Calculated properties

r²SCAN+rVV10 run on bare α-quartz SiO2(0001), closed by siloxane bridges, gain peak (mostly the rock of CH3 bonded to N; the 3rd highest in wavenumber of 3 such) in the infrared difference spectrum (after less before, reacting groups only, field normal to the surface, 20 cm-1 line width) of the step Hf(NEtMe)4 → Hf(NEtMe)3* + NEtMe*, 1.4 nm² per periodic cell (remark: not checked against measurements; the product may have lower forms) finished: infrared intensity gained (per cell, as that of one line of the same height) = 3.4 km/mol